First-principles data

RbNbS3 (space group Cmc21), (110) surface, 12.2 Å film | AM05 | VBM depth below vacuum: 4.35 eV
Nb5Ru3 (space group P4/mmm), neutral Nb vacancy (site 3 of 3), 32-atom cell, Ru-rich | r²SCAN | E_form: 1.57 eV
VRh₃ (space group P6₃/mmc), neutral N in an interstitial position (Nᵢ), supercell of 24 atoms, under vanadium-rich conditions | GGA-PBEsol | E_form: 0.81 eV
ZnMoO₄ (110) (space group P2/c), film 3.6 angstroms in thickness | TASK | VBM depth below vacuum: 7.86 eV